Computed values

H substituting for one Mo atom 2.3 Å beneath the stepped Mo(321) surface, H in a side position in the vacancy, including vacancy formation | RPBE on rescaled rev-vdW-DF2 geometries (remark: the same calculation in rev-vdW-DF2 missed its lab check on pure metals; metastable, as a structure with a displaced host atom lies over 1 eV lower) | substitution energy (H taken from gaseous ½ H2, Mo returned to solid Mo): 2.58 eV | segregation energy (from the like site 4.0 Å deep, negative if this site is favored): 0.05 eV
Pd in place of one Ru atom 3.9 Å below the stepped Ru(10-15) surface | r2SCAN+rVV10 on rescaled rev-vdW-DF2 geometries (remark: the same calculation in rev-vdW-DF2 missed its lab check on pure metals) | substitution energy (Pd taken from solid Pd, Ru returned to solid Ru): 0.52 eV
N_Sc in ScSi(010) (Sc termination, depth 2.6 Å), setting with b > a > c, off-site relaxation of N | r2SCAN+rVV10 on rescaled rev-vdW-DF2 geometries (remark: the same calculation in rev-vdW-DF2 missed its lab check on pure metals) | substitution energy (N taken from gaseous NH3 minus 3/2 H2, Sc returned to solid Sc): 3.54 eV
K on Ta's site in amorphous Cu50Ta50, mean over sites | DFT-r2SCAN (remark: not checked against measurements; a learned potential made the glass; only 2 sites gave a value) | substitution energy (against bulk K and bulk Ta): 4.90 eV
Mo/Si-terminated tetragonal MoSi$_2$(110) with one Mo atom at 2.3 Å depth replaced by Zr | RPBE on rescaled rev-vdW-DF2 geometries (remark: the same calculation in rev-vdW-DF2 missed its lab check on pure metals) | substitution energy (Zr taken from solid Zr, Mo returned to solid Mo): 0.89 eV | segregation energy (from the like site 4.6 Å deep, negative if this site is favored): -0.14 eV
single Mo_Ti substitutional defect in the first atomic layer of C54-TiSi$_2$(131) with mixed Si/Ti termination, indexed with a < b < c | BEEF-vdW on rescaled rev-vdW-DF2 geometries (remark: the same calculation in rev-vdW-DF2 missed its lab check on pure metals) | substitution energy (Mo taken from solid Mo, Ti returned to solid Ti): 0.60 eV | segregation energy (from the like site 4.6 Å deep, negative if this site is favored): 0.47 eV
substitutional Li on the Ta site in amorphous Ta$_{39}$Al$_{14}$N$_{47}$, mean value over the sites sampled | PBEsol on r2SCAN geometries (remark: not checked against measurements; a learned potential made the glass) | substitution energy (against bulk Li and bulk Ta): 0.57 eV
one Nb_Ti substitutional defect at 0.2 Å depth under the TiN(100) surface | rev-vdW-DF2 (remark: this method missed its lab check on pure metals) | substitution energy (Nb taken from solid Nb, Ti returned to solid Ti): 1.33 eV
one sulfur atom incorporated on the aluminum sublattice in the outermost plane of the aluminum-terminated (100) face of NiAl | BEEF-vdW on rescaled rev-vdW-DF2 geometries (remark: the same calculation in rev-vdW-DF2 missed its lab check on pure metals; the clean slab may be magnetic; metastable, as the impurity lies over 1 eV lower away from the site) | substitution energy (S taken from gaseous H2S minus H2, Al returned to solid Al): 0.24 eV
Ni/Si-terminated NiSi(010) with one Si atom in the outermost plane replaced by Pd, b < a < c setting | RPBE on rescaled rev-vdW-DF2 geometries (remark: the same calculation in rev-vdW-DF2 missed its lab check on pure metals) | substitution energy (Pd taken from solid Pd, Si returned to solid Si): 0.23 eV | segregation energy (from the like site 5.0 Å deep, negative if this site is favored): -1.13 eV
substitutional Zn on the Ru site in amorphous Ru$_{72}$B$_{28}$, mean value over the sites sampled | PBEsol on r2SCAN geometries (remark: not checked against measurements; a learned potential made the glass) | substitution energy (against bulk Zn and bulk Ru): 0.01 eV
Rh in place of one Si atom 1.9 Å below the Si-terminated NbSi2(10-12) surface | RPBE on rescaled rev-vdW-DF2 geometries (remark: the same calculation in rev-vdW-DF2 missed its lab check on pure metals) | substitution energy (Rh taken from solid Rh, Si returned to solid Si): 0.85 eV | segregation energy (from the like site 4.1 Å deep, negative if this site is favored): -0.46 eV
Ga substituting for one Co atom at a depth of 3.8 Å in Co/Si-terminated CoSi$_2$(110) | BEEF-vdW on rescaled rev-vdW-DF2 geometries (remark: the same calculation in rev-vdW-DF2 missed its lab check on pure metals) | substitution energy (Ga taken from gaseous GaH3 minus 3/2 H2, Co returned to ferromagnetic solid Co): 1.00 eV
Pd_Si in TaSi$_2$(10$\bar{1}$2) (Si termination, depth 1.9 Å) | r2SCAN+rVV10 on rescaled rev-vdW-DF2 geometries (remark: the same calculation in rev-vdW-DF2 missed its lab check on pure metals) | substitution energy (Pd taken from solid Pd, Si returned to solid Si): 1.21 eV | segregation energy (from the like site 4.2 Å deep, negative if this site is favored): -0.16 eV
Ir_Co defect 2.1 Å beneath the Al/Co-terminated (110) surface of CoAl | rev-vdW-DF2 (remark: this method missed its lab check on pure metals) | substitution energy (Ir taken from solid Ir, Co returned to ferromagnetic solid Co): -0.59 eV | segregation energy (from the like site 4.1 Å deep, negative if this site is favored): -0.02 eV
Ag substituting for one Si atom at a depth of 0.7 Å in Si/Ti-terminated TiSi(210), b < c < a setting | r2SCAN+rVV10 on rescaled rev-vdW-DF2 geometries (remark: the same calculation in rev-vdW-DF2 missed its lab check on pure metals) | substitution energy (Ag taken from solid Ag, Si returned to solid Si): 2.58 eV | segregation energy (from the like site 5.0 Å deep, negative if this site is favored): -0.04 eV
Ti on Nb's site in amorphous Ni60Nb40, mean over sites | DFT-r2SCAN (remark: not checked against measurements; a learned potential made the glass; only 2 sites gave a value) | substitution energy (against bulk Ti and bulk Nb): -0.37 eV
substitutional B on the Nb site in amorphous NbN, mean value over the sites sampled | RPBE on r2SCAN geometries (remark: not checked against measurements; a learned potential made the glass) | substitution energy (against bulk B and bulk Nb): 2.08 eV
Si substituting for one Ni atom in the outermost layer of the ferromagnetic Ni(100) surface | RPBE on rescaled rev-vdW-DF2 geometries (remark: the same calculation in rev-vdW-DF2 missed its lab check on pure metals) | substitution energy (Si taken from solid Si, Ni returned to ferromagnetic solid Ni): -1.65 eV | segregation energy (from the like site 5.2 Å deep, negative if this site is favored): -0.15 eV
substitutional P on the W site in amorphous W$_{50}$Si$_{20}$N$_{30}$, mean value over the sites sampled | DFT-r2SCAN (remark: not checked against measurements; a learned potential made the glass) | substitution energy (against bulk P and bulk W): 1.25 eV
H in place of one Al atom in the top plane of the Al-terminated Al3Ti(110) surface, H sits at the side of the vacancy, whose formation is included | BEEF-vdW on rescaled rev-vdW-DF2 geometries (remark: the same calculation in rev-vdW-DF2 missed its lab check on pure metals) | substitution energy (H taken from gaseous ½ H2, Al returned to solid Al): 0.95 eV | segregation energy (from the like site 5.4 Å deep, negative if this site is favored): -1.42 eV
substitutional Ge on the Ta site in amorphous TaB$_2$, mean value over the sites sampled | DFT-r2SCAN (remark: not checked against measurements; a learned potential made the glass) | substitution energy (against bulk Ge and bulk Ta): 3.94 eV
Sc in place of one Al atom in the top plane of the Al-terminated RuAl(100) surface | RPBE on rescaled rev-vdW-DF2 geometries (remark: the same calculation in rev-vdW-DF2 missed its lab check on pure metals) | substitution energy (Sc taken from solid Sc, Al returned to solid Al): -0.46 eV | segregation energy (from the like site 5.8 Å deep, negative if this site is favored): -0.81 eV
one palladium atom incorporated on the silicon sublattice in the outermost plane of the silicon-terminated (011) face of PtSi, b < a < c setting | RPBE on rescaled rev-vdW-DF2 geometries (remark: the same calculation in rev-vdW-DF2 missed its lab check on pure metals) | substitution energy (Pd taken from solid Pd, Si returned to solid Si): 0.53 eV | segregation energy (from the like site 5.1 Å deep, negative if this site is favored): -0.36 eV
Sc_Rh defect 2.3 Å beneath the Al/Rh-terminated (110) surface of RhAl | r2SCAN+rVV10 on rescaled rev-vdW-DF2 geometries (remark: the same calculation in rev-vdW-DF2 missed its lab check on pure metals) | substitution energy (Sc taken from solid Sc, Rh returned to solid Rh): 1.44 eV | segregation energy (from the like site 4.3 Å deep, negative if this site is favored): -1.09 eV
substitutional Sn on the Zr site in amorphous Ru$_{50}$Zr$_{50}$, mean value over the sites sampled | DFT-r2SCAN (remark: not checked against measurements; a learned potential made the glass; only 1 site gave a value) | substitution energy (against bulk Sn and bulk Zr): 0.56 eV
Pd in place of one Si atom in the top plane of the Si-terminated NiSi2(111) surface | RPBE on rescaled rev-vdW-DF2 geometries (remark: the same calculation in rev-vdW-DF2 missed its lab check on pure metals) | substitution energy (Pd taken from solid Pd, Si returned to solid Si): 0.35 eV | segregation energy (from the like site 4.6 Å deep, negative if this site is favored): 0.88 eV
H substituting for one Cu atom at a depth of 1.2 Å in Cu(110), H in a side position in the vacancy, including vacancy formation | RPBE on rescaled rev-vdW-DF2 geometries (remark: the same calculation in rev-vdW-DF2 missed its lab check on pure metals; metastable, as a structure with a displaced host atom lies lower) | substitution energy (H taken from gaseous ½ H2, Cu returned to solid Cu): 0.89 eV | segregation energy (from the like site 3.7 Å deep, negative if this site is favored): -0.42 eV
Pd substituted for one Si atom in the top plane of the Si-terminated MnP-type RhSi(011) surface, b < a < c setting | RPBE on rescaled rev-vdW-DF2 geometries (remark: the same calculation in rev-vdW-DF2 missed its lab check on pure metals) | substitution energy (Pd taken from solid Pd, Si returned to solid Si): 1.61 eV | segregation energy (from the like site 4.2 Å deep, negative if this site is favored): -1.32 eV
Mo_Ti defect 5.1 Å beneath the Si/Ti-terminated (0001) surface of Ti$_5$Si$_3$ | rev-vdW-DF2 (remark: this method missed its lab check on pure metals) | substitution energy (Mo taken from solid Mo, Ti returned to solid Ti): 0.75 eV
S in place of one Zr atom 1.1 Å below the Si-terminated ZrSi2(021) surface, axes c < a < b, S relaxes off the site | BEEF-vdW on rescaled rev-vdW-DF2 geometries (remark: the same calculation in rev-vdW-DF2 missed its lab check on pure metals; metastable, as the impurity lies lower away from the site) | substitution energy (S taken from gaseous H2S minus H2, Zr returned to solid Zr): 2.52 eV | segregation energy (from the like site 4.6 Å deep, negative if this site is favored): -1.67 eV
K on Ta's site in amorphous TaB2, mean over sites | DFT-r2SCAN (remark: not checked against measurements; a learned potential made the glass) | substitution energy (against bulk K and bulk Ta): 5.42 eV